PET-OMat-S (machine-learned potential) gives Al2Ga4As3I3 in Cm (remark: doubtful: it includes the strain energy of another functional's geometry) an energy of mixing from Ga2AsI and Al2AsI in the Cm structure of -6.258 meV/atom.